Relaxed structures from a DFT study of Al(N(CH3)2)3 adsorbed on Al/Ni-terminated NiAl(110) precovered with 3.0 CH2CHCH2 per nm²

They can include metastable forms and reference structures, such as a clean host or a free molecule. Learned potentials proposed many of the starting structures, and made any amorphous part.

A slab (Al56C15H25Ni56), relaxed in rev-vdW-DF2 with the first 56 atoms held:
152
Lattice="14.112 0 0 -4.704 11.6418 0 0 0 25" pbc="T T F"
Ni 0 0 6
Ni 7.056 0 6
Al 4.704 0.832 6
Al 11.76 0.832 6
Ni 2.352 1.663 6
Ni 9.408 1.663 6
Al 0 2.495 6
Al 7.056 2.495 6
Ni 4.704 3.326 6
Ni 11.76 3.326 6
Al 2.352 4.158 6
Al 9.408 4.158 6
Ni 0 4.989 6
Ni 7.056 4.989 6
Al -2.352 5.821 6
Al 4.704 5.821 6
Ni 2.352 6.652 6
Ni 9.408 6.652 6
Al 0 7.484 6
Al 7.056 7.484 6
Ni -2.352 8.316 6
Ni 4.704 8.316 6
Al 2.352 9.147 6
Al 9.408 9.147 6
Ni 0 9.979 6
Ni 7.056 9.979 6
Al -2.352 10.81 6
Al 4.704 10.81 6
Ni 3.528 0 8.037
Ni 10.584 0 8.037
Al 1.176 0.832 8.037
Al 8.232 0.832 8.037
Ni 5.88 1.663 8.037
Ni 12.936 1.663 8.037
Al 3.528 2.495 8.037
Al 10.584 2.495 8.037
Ni 1.176 3.326 8.037
Ni 8.232 3.326 8.037
Al -1.176 4.158 8.037
Al 5.88 4.158 8.037
Ni 3.528 4.989 8.037
Ni 10.584 4.989 8.037
Al 1.176 5.821 8.037
Al 8.232 5.821 8.037
Ni -1.176 6.652 8.037
Ni 5.88 6.652 8.037
Al 3.528 7.484 8.037
Al 10.584 7.484 8.037
Ni 1.176 8.316 8.037
Ni 8.232 8.316 8.037
Al -1.176 9.147 8.037
Al 5.88 9.147 8.037
Ni -3.528 9.979 8.037
Ni 3.528 9.979 8.037
Al 1.176 10.81 8.037
Al 8.232 10.81 8.037
Al 2.341 4.175 10.009
Al 9.423 4.162 9.996
Ni 0.003 5.017 10.023
Ni 7.055 5.003 10.024
Al 11.758 5.819 10.021
Ni 2.346 6.666 10.036
Ni 9.392 6.671 10.019
Ni -2.384 8.322 10.047
Ni -0.006 9.976 10.018
Ni 0.031 0.044 10.128
Al 11.756 0.828 10.093
Al 4.728 0.87 10.053
Ni 2.31 1.65 10.072
Ni 9.382 1.613 10.124
Al -0.016 2.513 10.08
Al 7.029 2.47 10.107
Ni 4.704 3.35 10.057
Ni 11.78 3.312 10.055
Al 4.731 5.844 10.075
Al 0.01 7.505 10.083
Al 7.045 7.478 10.109
Ni 4.697 8.319 10.054
Al 2.319 9.142 10.081
Al 9.407 9.151 10.1
Ni 7.057 9.965 10.059
Al -2.392 10.808 10.099
Al 4.706 10.813 10.133
Ni 2.405 11.632 10.182
Ni 3.543 0.097 11.926
Ni 8.283 3.393 11.9
Ni 3.462 5.03 11.946
Ni -1.228 6.656 11.949
Ni 1.168 3.44 11.956
Ni 10.608 4.998 11.964
Al 3.529 7.446 12.042
Al -1.235 9.178 12.044
Al 5.83 9.211 12.047
Al 8.274 10.771 12.019
Al 1.075 10.863 12.044
Ni 12.914 1.722 12.123
Al 3.448 2.599 12.068
Al 10.551 2.578 12.058
Al -1.174 4.22 12.15
Al 5.868 4.216 12.089
Al 8.293 5.771 12.064
Al 1.144 5.856 12.146
Al 10.564 7.426 12.101
Ni 3.436 9.844 12.101
Ni 10.694 0.022 12.234
Ni 5.739 1.78 12.237
Ni 8.191 8.275 12.157
Ni -3.535 9.891 12.242
Al 8.252 0.815 12.278
Al 1.158 0.969 12.257
Ni 5.888 6.681 12.269
Ni 1.026 8.361 12.287
C 3.217 9.097 14.018
C 12.64 1.635 14.15
C 1.725 0.349 14.169
C 11.276 1.127 14.155
C 6.279 1.344 14.232
C 5.713 2.644 14.169
C 6.514 7.715 14.175
C 7.95 7.997 14.157
C 1.755 9.09 14.181
C -2.883 9.458 14.191
C -3.613 10.668 14.238
H 2.821 0.294 14.295
C 7.737 1.108 14.272
C 5.955 6.417 14.313
C 0.994 7.905 14.308
C 6.223 11.392 14.257
H 10.481 1.857 14.371
H 6.389 3.472 14.419
H 3.647 8.137 14.366
H 5.854 8.568 14.392
H -1.814 9.517 14.441
H 4.694 2.79 14.54
H 1.286 10.037 14.479
H 5.621 0.542 14.581
H 13.362 0.948 14.602
H 8.281 1.991 14.641
H 12.741 2.636 14.585
H 1.521 6.982 14.573
H 8.552 7.174 14.57
H -3.356 8.544 14.564
H 3.726 9.904 14.563
H 9.465 10.624 14.598
H 7.015 10.713 14.594
H 6.633 5.627 14.653
H 4.935 6.316 14.689
H -0.025 7.957 14.693
H 8.219 8.939 14.654
H 5.246 11.156 14.681
H 7.999 0.23 14.88
H 1.314 1.105 14.855

A slab (Al56C15H25Ni56), relaxed in rev-vdW-DF2 with the first 56 atoms held:
152
Lattice="14.112 0 0 -4.704 11.6418 0 0 0 25" pbc="T T F"
Ni 0 0 6
Ni 7.056 0 6
Al 4.704 0.832 6
Al 11.76 0.832 6
Ni 2.352 1.663 6
Ni 9.408 1.663 6
Al 0 2.495 6
Al 7.056 2.495 6
Ni 4.704 3.326 6
Ni 11.76 3.326 6
Al 2.352 4.158 6
Al 9.408 4.158 6
Ni 0 4.989 6
Ni 7.056 4.989 6
Al -2.352 5.821 6
Al 4.704 5.821 6
Ni 2.352 6.652 6
Ni 9.408 6.652 6
Al 0 7.484 6
Al 7.056 7.484 6
Ni -2.352 8.316 6
Ni 4.704 8.316 6
Al 2.352 9.147 6
Al 9.408 9.147 6
Ni 0 9.979 6
Ni 7.056 9.979 6
Al -2.352 10.81 6
Al 4.704 10.81 6
Ni 3.528 0 8.037
Ni 10.584 0 8.037
Al 1.176 0.832 8.037
Al 8.232 0.832 8.037
Ni 5.88 1.663 8.037
Ni 12.936 1.663 8.037
Al 3.528 2.495 8.037
Al 10.584 2.495 8.037
Ni 1.176 3.326 8.037
Ni 8.232 3.326 8.037
Al -1.176 4.158 8.037
Al 5.88 4.158 8.037
Ni 3.528 4.989 8.037
Ni 10.584 4.989 8.037
Al 1.176 5.821 8.037
Al 8.232 5.821 8.037
Ni -1.176 6.652 8.037
Ni 5.88 6.652 8.037
Al 3.528 7.484 8.037
Al 10.584 7.484 8.037
Ni 1.176 8.316 8.037
Ni 8.232 8.316 8.037
Al -1.176 9.147 8.037
Al 5.88 9.147 8.037
Ni -3.528 9.979 8.037
Ni 3.528 9.979 8.037
Al 1.176 10.81 8.037
Al 8.232 10.81 8.037
Al 2.341 4.175 10.009
Al 9.423 4.163 9.995
Ni 0.003 5.019 10.023
Ni 7.054 5.002 10.027
Al 11.758 5.821 10.021
Ni 2.346 6.666 10.036
Ni 9.392 6.672 10.019
Ni -2.385 8.323 10.047
Ni -0.006 9.977 10.019
Ni 0.03 0.045 10.128
Al 11.756 0.829 10.093
Al 4.728 0.871 10.053
Ni 9.382 1.614 10.123
Ni 2.309 1.651 10.072
Al -0.017 2.514 10.08
Al 7.028 2.471 10.107
Ni 11.779 3.313 10.055
Ni 4.703 3.351 10.059
Al 4.73 5.844 10.076
Al 0.009 7.507 10.083
Al 7.045 7.479 10.108
Ni 4.697 8.318 10.055
Al 2.318 9.141 10.08
Al 9.406 9.152 10.1
Ni 7.057 9.966 10.058
Al -2.392 10.809 10.1
Al 4.707 10.814 10.132
Ni 2.405 11.632 10.18
Ni 3.543 0.101 11.927
Ni 8.285 3.394 11.897
Ni 3.459 5.032 11.946
Ni -1.228 6.659 11.949
Ni 1.165 3.442 11.956
Ni 10.608 4.999 11.964
Al 3.528 7.448 12.044
Al -1.239 9.181 12.044
Al 5.83 9.212 12.046
Al 8.272 10.773 12.019
Al 1.074 10.867 12.044
Ni 12.912 1.724 12.123
Al 3.444 2.6 12.068
Al 10.549 2.579 12.058
Al -1.176 4.222 12.149
Al 5.865 4.218 12.092
Al 8.293 5.772 12.063
Al 1.142 5.859 12.145
Al 10.563 7.428 12.101
Ni 3.437 9.843 12.096
Ni 10.691 0.023 12.234
Ni 5.737 1.785 12.236
Ni 8.19 8.277 12.156
Ni -3.538 9.893 12.243
Al 8.25 0.816 12.277
Al 1.156 0.97 12.257
Ni 5.889 6.681 12.267
Ni 1.019 8.368 12.288
C 3.221 9.083 14.01
C 12.64 1.638 14.15
C 1.721 0.353 14.17
C 11.275 1.134 14.153
C 6.272 1.364 14.229
C 5.751 2.683 14.156
C 6.512 7.718 14.173
C 7.948 8.003 14.157
C 1.759 9.101 14.177
C -2.887 9.462 14.192
C -3.618 10.672 14.239
H 2.816 0.298 14.297
C 7.723 1.085 14.272
C 5.955 6.418 14.311
C 0.981 7.928 14.31
C 6.214 11.402 14.258
H 10.482 1.868 14.367
H 6.46 3.486 14.399
H 3.635 8.115 14.357
H 5.85 8.57 14.389
H -1.818 9.521 14.443
H 4.741 2.868 14.536
H 1.307 10.056 14.474
H 5.589 0.589 14.591
H 13.36 0.948 14.602
H 12.745 2.638 14.584
H 1.495 6.999 14.579
H 8.551 7.181 14.571
H -3.36 8.548 14.565
H 3.747 9.879 14.556
H 9.46 10.628 14.598
H 7.002 10.719 14.598
H 8.291 1.944 14.665
H 6.634 5.631 14.653
H 4.935 6.316 14.687
H -0.037 7.996 14.697
H 8.214 8.945 14.653
H 5.235 11.173 14.682
H 7.955 0.187 14.862
H 1.309 1.109 14.855

A slab (Al56C15H25Ni56), relaxed in rev-vdW-DF2 with the first 56 atoms held:
152
Lattice="14.112 0 0 -4.704 11.6418 0 0 0 25" pbc="T T F"
Ni 0 0 6
Ni 7.056 0 6
Al 4.704 0.832 6
Al 11.76 0.832 6
Ni 2.352 1.663 6
Ni 9.408 1.663 6
Al 0 2.495 6
Al 7.056 2.495 6
Ni 4.704 3.326 6
Ni 11.76 3.326 6
Al 2.352 4.158 6
Al 9.408 4.158 6
Ni 0 4.989 6
Ni 7.056 4.989 6
Al -2.352 5.821 6
Al 4.704 5.821 6
Ni 2.352 6.652 6
Ni 9.408 6.652 6
Al 0 7.484 6
Al 7.056 7.484 6
Ni -2.352 8.316 6
Ni 4.704 8.316 6
Al 2.352 9.147 6
Al 9.408 9.147 6
Ni 0 9.979 6
Ni 7.056 9.979 6
Al -2.352 10.81 6
Al 4.704 10.81 6
Ni 3.528 0 8.037
Ni 10.584 0 8.037
Al 1.176 0.832 8.037
Al 8.232 0.832 8.037
Ni 5.88 1.663 8.037
Ni 12.936 1.663 8.037
Al 3.528 2.495 8.037
Al 10.584 2.495 8.037
Ni 1.176 3.326 8.037
Ni 8.232 3.326 8.037
Al -1.176 4.158 8.037
Al 5.88 4.158 8.037
Ni 3.528 4.989 8.037
Ni 10.584 4.989 8.037
Al 1.176 5.821 8.037
Al 8.232 5.821 8.037
Ni -1.176 6.652 8.037
Ni 5.88 6.652 8.037
Al 3.528 7.484 8.037
Al 10.584 7.484 8.037
Ni 1.176 8.316 8.037
Ni 8.232 8.316 8.037
Al -1.176 9.147 8.037
Al 5.88 9.147 8.037
Ni -3.528 9.979 8.037
Ni 3.528 9.979 8.037
Al 1.176 10.81 8.037
Al 8.232 10.81 8.037
Ni -0.002 0.003 10.025
Ni 2.361 1.651 10.02
Ni 11.772 3.313 10.037
Al 2.352 4.163 10.02
Al 9.448 4.169 10.029
Ni 0.014 4.996 10.037
Ni 7.061 4.991 10.018
Ni 9.416 6.649 10.038
Ni 2.339 6.658 10.035
Al 2.33 9.15 10.013
Ni -0.03 10.007 10.033
Ni 7.077 0.029 10.146
Al 4.706 0.836 10.126
Al 11.762 0.818 10.101
Ni 9.384 1.639 10.101
Al -0.007 2.486 10.051
Al 7.03 2.474 10.101
Ni 4.704 3.318 10.066
Al -2.336 5.819 10.114
Al 4.719 5.838 10.097
Al -0.025 7.46 10.091
Al 7.045 7.468 10.11
Ni -2.358 8.319 10.078
Ni 4.701 8.299 10.061
Al 9.421 9.139 10.096
Ni 7.082 9.955 10.091
Al -2.37 10.808 10.108
Al 4.735 10.823 10.104
Ni 8.275 3.368 11.909
Ni 3.462 9.919 11.935
Al 1.151 0.923 12.037
Al 10.576 2.527 12.029
Ni 1.201 3.384 11.963
Al -1.118 4.104 12.032
Ni 3.477 4.985 11.964
Al 8.281 5.751 12.04
Al 10.547 7.503 12.039
Ni 1.181 8.337 11.976
Al -1.117 9.127 12.046
Al 8.347 10.727 12.039
Al 3.47 2.533 12.113
Al 5.879 4.184 12.08
Al 3.457 7.483 12.144
Al 5.813 9.173 12.069
Al 1.157 10.785 12.108
Ni 3.467 0.029 12.16
Ni 12.936 1.638 12.175
Ni 5.796 1.726 12.226
Ni 10.659 4.957 12.206
Al 1.172 5.837 12.165
Ni 8.196 8.193 12.174
Al 8.296 0.783 12.251
Ni -1.213 6.658 12.298
Ni 5.816 6.654 12.283
Ni -3.451 9.979 12.293
Ni 6.052 11.6 12.262
C 7.855 7.8 14.15
C 11.242 0.938 14.194
C 6.413 1.183 14.215
C 7.882 1.167 14.248
C 12.596 1.489 14.178
C 5.63 2.358 14.224
C 10.998 5.161 14.205
C -2.339 6.402 14.228
C 6.411 7.537 14.201
C -2.255 10.315 14.203
C -1.609 11.621 14.165
C 5.841 6.247 14.317
C -0.93 6.482 14.345
C -3.648 10.101 14.335
C 6.24 11.195 14.287
H 10.43 1.641 14.421
H -2.908 7.321 14.437
H 5.761 8.39 14.445
H -1.594 9.457 14.406
H 5.921 0.239 14.477
H 2.451 0.785 14.547
H 8.303 2.141 14.543
H 6.129 3.286 14.522
H 13.347 0.824 14.625
H 4.593 2.297 14.566
H 12.675 2.485 14.629
H 11.546 4.306 14.627
H 6.512 5.434 14.613
H -0.391 5.577 14.644
H 8.443 6.972 14.577
H 8.137 8.736 14.648
H 7.06 10.532 14.586
H 10.013 5.244 14.68
H 4.816 6.145 14.677
H -0.48 7.407 14.712
H 10.127 9.136 14.713
H -4.251 10.945 14.687
H 5.267 10.896 14.68
H -0.639 11.64 14.673
H 8.282 0.359 14.876

A slab (Al57C21H43N3Ni56), relaxed in rev-vdW-DF2 with the first 56 atoms held:
180
Lattice="14.112 0 0 -4.704 11.6418 0 0 0 27.5" pbc="T T F"
Ni 0 0 6
Ni 7.056 0 6
Al 4.704 0.832 6
Al 11.76 0.832 6
Ni 2.352 1.663 6
Ni 9.408 1.663 6
Al 0 2.495 6
Al 7.056 2.495 6
Ni 4.704 3.326 6
Ni 11.76 3.326 6
Al 2.352 4.158 6
Al 9.408 4.158 6
Ni 0 4.989 6
Ni 7.056 4.989 6
Al -2.352 5.821 6
Al 4.704 5.821 6
Ni 2.352 6.652 6
Ni 9.408 6.652 6
Al 0 7.484 6
Al 7.056 7.484 6
Ni -2.352 8.316 6
Ni 4.704 8.316 6
Al 2.352 9.147 6
Al 9.408 9.147 6
Ni 0 9.979 6
Ni 7.056 9.979 6
Al -2.352 10.81 6
Al 4.704 10.81 6
Ni 3.528 0 8.037
Ni 10.584 0 8.037
Al 1.176 0.832 8.037
Al 8.232 0.832 8.037
Ni 5.88 1.663 8.037
Ni 12.936 1.663 8.037
Al 3.528 2.495 8.037
Al 10.584 2.495 8.037
Ni 1.176 3.326 8.037
Ni 8.232 3.326 8.037
Al -1.176 4.158 8.037
Al 5.88 4.158 8.037
Ni 3.528 4.989 8.037
Ni 10.584 4.989 8.037
Al 1.176 5.821 8.037
Al 8.232 5.821 8.037
Ni -1.176 6.652 8.037
Ni 5.88 6.652 8.037
Al 3.528 7.484 8.037
Al 10.584 7.484 8.037
Ni 1.176 8.316 8.037
Ni 8.232 8.316 8.037
Al -1.176 9.147 8.037
Al 5.88 9.147 8.037
Ni -3.528 9.979 8.037
Ni 3.528 9.979 8.037
Al 1.176 10.81 8.037
Al 8.232 10.81 8.037
Al 4.683 0.781 10.029
Al 11.766 0.859 10.001
Ni 2.349 1.642 10.044
Ni 4.709 3.316 10.022
Al -2.356 5.84 10.042
Ni 9.42 6.7 10.024
Al 7.059 7.507 10.013
Ni -2.373 8.318 10.008
Ni 4.707 8.32 10.027
Al 9.405 9.148 10.044
Ni 9.392 11.624 10.027
Ni 7.101 0 10.116
Ni 9.378 1.648 10.103
Al 0.017 2.501 10.093
Al 7.092 2.519 10.095
Ni 11.798 3.377 10.076
Al 2.356 4.156 10.098
Al 9.393 4.158 10.083
Ni -0.022 4.945 10.143
Ni 7.059 5.004 10.078
Al 4.68 5.797 10.067
Ni 2.328 6.621 10.08
Al -0.005 7.481 10.083
Al 2.337 9.131 10.091
Ni -0.013 9.935 10.108
Ni 7.091 10.009 10.057
Al -2.336 10.815 10.089
Al 4.703 10.793 10.083
Ni 10.686 0.048 11.905
Ni 5.837 1.636 11.888
Ni 12.886 1.619 11.942
Ni 10.588 5.088 11.945
Ni 5.917 6.694 11.929
Ni -3.605 9.944 11.947
Al 3.559 2.422 12.012
Ni -1.282 6.64 11.981
Al 3.579 7.457 12.01
Ni 8.224 8.366 11.992
Al 1.126 0.79 12.069
Al 10.598 2.536 12.055
Ni 1.263 3.255 12.114
Al 5.849 4.188 12.088
Al 1.096 5.871 12.084
Al 8.275 5.94 12.069
Al -1.293 9.101 12.098
Al 5.913 9.182 12.105
Ni 3.551 9.89 12.118
Al 1.151 10.833 12.052
Al 8.284 0.78 12.247
Ni 8.192 3.489 12.213
Ni 3.498 5.032 12.246
Ni 1.124 8.333 12.225
Ni -1.139 11.601 12.244
Al -1.198 4.13 12.489
Al 8.232 10.842 12.562
Al 10.541 7.514 12.718
C 1.774 3.189 14.087
C 7.32 3.666 14.141
C 2.279 4.553 14.128
C 1.935 9.435 14.118
C 3.385 9.56 14.121
C 8.354 1.354 14.238
C 8.464 2.823 14.203
C 3.641 4.921 14.286
C 1.22 8.216 14.274
H 1.379 10.368 14.315
C -1.101 11.583 14.304
H 6.363 3.178 14.371
H 1.521 5.315 14.363
H 5.943 6.735 14.434
Al 8.318 8.607 14.36
H 2.583 0.316 14.481
H 2.502 2.452 14.456
H 11.515 4.114 14.537
H 7.396 4.678 14.545
H 3.901 8.677 14.527
H 0.81 3.049 14.583
H 9.398 3.278 14.554
C -1.493 4.049 14.553
H 3.754 10.473 14.599
N 8.23 10.584 14.594
H 9.23 0.873 14.692
H 7.427 1.005 14.716
H 4.331 4.154 14.654
H 3.848 5.916 14.683
H 1.787 7.363 14.665
N 10.085 7.743 14.712
H 0.198 8.268 14.656
H -1.068 10.548 14.681
H 4.591 1.84 14.796
H 6.108 10.479 14.78
H -3.833 11.085 14.779
H 9.155 5.834 14.868
H -1.183 6.177 14.866
H -2.757 9.425 14.903
H 11.508 0.474 14.963
H -1.223 3.072 14.989
H -0.249 0.787 15.11
C 4.559 0.774 15.062
C 6.956 11.045 15.192
C 9.317 11.34 15.238
C -0.926 5.194 15.288
C 9.854 6.469 15.433
C 6.11 6.991 15.499
C -3.022 8.52 15.462
H 10.798 5.918 15.555
H -2.101 7.93 15.614
N 7.155 7.966 15.623
H 5.144 7.362 15.914
H 6.333 6.045 16.046
C 5.353 0.362 16.066
H 6.962 10.913 16.287
H 9.371 11.128 16.322
C -0.114 5.166 16.358
H 9.423 6.648 16.432
H 0.661 10.961 16.397
H -3.396 8.812 16.46
H 5.999 1.057 16.605
H 0.196 4.225 16.821
H 0.271 6.085 16.805
C 7.364 8.331 17.009
H 8.188 9.056 17.118
H 6.458 8.791 17.461
H 7.617 7.451 17.641

A slab (Al57C21H43N3Ni56), relaxed in rev-vdW-DF2 with the first 56 atoms held:
180
Lattice="14.112 0 0 -4.704 11.6418 0 0 0 27.5" pbc="T T F"
Ni 0 0 6
Ni 7.056 0 6
Al 4.704 0.832 6
Al 11.76 0.832 6
Ni 2.352 1.663 6
Ni 9.408 1.663 6
Al 0 2.495 6
Al 7.056 2.495 6
Ni 4.704 3.326 6
Ni 11.76 3.326 6
Al 2.352 4.158 6
Al 9.408 4.158 6
Ni 0 4.989 6
Ni 7.056 4.989 6
Al -2.352 5.821 6
Al 4.704 5.821 6
Ni 2.352 6.652 6
Ni 9.408 6.652 6
Al 0 7.484 6
Al 7.056 7.484 6
Ni -2.352 8.316 6
Ni 4.704 8.316 6
Al 2.352 9.147 6
Al 9.408 9.147 6
Ni 0 9.979 6
Ni 7.056 9.979 6
Al -2.352 10.81 6
Al 4.704 10.81 6
Ni 3.528 0 8.037
Ni 10.584 0 8.037
Al 1.176 0.832 8.037
Al 8.232 0.832 8.037
Ni 5.88 1.663 8.037
Ni 12.936 1.663 8.037
Al 3.528 2.495 8.037
Al 10.584 2.495 8.037
Ni 1.176 3.326 8.037
Ni 8.232 3.326 8.037
Al -1.176 4.158 8.037
Al 5.88 4.158 8.037
Ni 3.528 4.989 8.037
Ni 10.584 4.989 8.037
Al 1.176 5.821 8.037
Al 8.232 5.821 8.037
Ni -1.176 6.652 8.037
Ni 5.88 6.652 8.037
Al 3.528 7.484 8.037
Al 10.584 7.484 8.037
Ni 1.176 8.316 8.037
Ni 8.232 8.316 8.037
Al -1.176 9.147 8.037
Al 5.88 9.147 8.037
Ni -3.528 9.979 8.037
Ni 3.528 9.979 8.037
Al 1.176 10.81 8.037
Al 8.232 10.81 8.037
Al 4.684 0.781 10.029
Al 11.766 0.859 10.001
Ni 2.351 1.642 10.044
Ni 4.71 3.316 10.021
Al -2.354 5.839 10.041
Ni 9.421 6.699 10.025
Al 7.06 7.506 10.013
Ni -2.373 8.317 10.009
Ni 4.708 8.32 10.027
Al 9.405 9.148 10.044
Ni 9.393 11.623 10.027
Ni 7.102 0 10.117
Ni 9.378 1.648 10.104
Al 0.017 2.499 10.093
Al 7.093 2.519 10.095
Ni 11.799 3.377 10.075
Al 2.357 4.156 10.097
Al 9.394 4.157 10.083
Ni -0.02 4.944 10.143
Ni 7.06 5.004 10.078
Al 4.68 5.797 10.067
Ni 2.328 6.621 10.079
Al -0.004 7.481 10.082
Al 2.338 9.131 10.091
Ni -0.012 9.935 10.108
Ni 7.091 10.008 10.056
Al -2.336 10.815 10.089
Al 4.704 10.793 10.085
Ni 10.688 0.048 11.907
Ni 5.837 1.637 11.888
Ni 12.887 1.617 11.943
Ni 10.591 5.086 11.944
Ni 5.917 6.694 11.929
Ni -3.603 9.943 11.947
Al 3.56 2.423 12.014
Ni -1.28 6.638 11.981
Al 3.58 7.459 12.008
Ni 8.224 8.364 11.993
Al 1.127 0.789 12.069
Al 10.6 2.536 12.055
Ni 1.266 3.254 12.11
Al 5.849 4.188 12.088
Al 1.097 5.87 12.084
Al 8.276 5.939 12.07
Al -1.291 9.101 12.098
Al 5.914 9.182 12.105
Ni 3.552 9.89 12.12
Al 1.153 10.834 12.053
Al 8.285 0.781 12.248
Ni 8.193 3.489 12.215
Ni 3.499 5.036 12.249
Ni 1.123 8.332 12.223
Ni -1.137 11.601 12.243
Al -1.196 4.13 12.493
Al 8.233 10.841 12.565
Al 10.544 7.511 12.712
C 1.794 3.194 14.079
C 7.332 3.67 14.146
C 2.289 4.562 14.126
C 1.942 9.44 14.119
C 3.392 9.56 14.123
C 8.357 1.354 14.24
C 8.472 2.823 14.206
C 3.648 4.937 14.289
C 1.222 8.222 14.273
H 1.39 10.374 14.317
C -1.103 11.592 14.303
H 2.528 2.463 14.45
H 6.372 3.188 14.377
H 1.526 5.319 14.363
H 5.949 6.735 14.438
Al 8.328 8.601 14.361
H 2.586 0.337 14.481
H 11.527 4.097 14.546
H 7.413 4.683 14.547
H 3.906 8.675 14.528
H 0.833 3.045 14.579
H 9.408 3.275 14.551
C -1.48 4.031 14.557
H 3.765 10.472 14.6
N 8.237 10.577 14.597
H 9.234 0.871 14.693
H 7.43 1.007 14.719
H 4.342 4.175 14.659
H 3.849 5.934 14.683
H 1.785 7.368 14.665
N 10.098 7.739 14.708
H 0.2 8.279 14.655
H -1.083 10.557 14.681
H 4.617 1.835 14.791
H 6.116 10.465 14.79
H -3.826 11.081 14.778
H 9.162 5.833 14.875
H -1.16 6.155 14.895
H -2.748 9.423 14.89
H 11.513 0.461 14.978
H -1.209 3.049 14.98
H -0.243 0.779 15.121
C 4.567 0.771 15.061
C 6.964 11.032 15.201
C 9.325 11.332 15.242
C -0.908 5.166 15.305
C 9.874 6.463 15.428
C -3.004 8.515 15.45
H 10.818 5.909 15.532
C 6.117 6.99 15.502
H -2.079 7.927 15.588
N 7.173 7.953 15.627
H 5.155 7.372 15.917
C 5.35 0.349 16.069
H 6.33 6.042 16.051
H 6.974 10.894 16.296
H 9.383 11.113 16.324
C -0.095 5.12 16.374
H 9.461 6.642 16.435
H 0.639 10.95 16.403
H -3.368 8.803 16.453
H 6.007 1.034 16.609
H 0.21 4.172 16.825
H 0.295 6.032 16.831
C 7.389 8.313 17.014
H 8.218 9.032 17.121
H 6.487 8.777 17.47
H 7.639 7.429 17.642
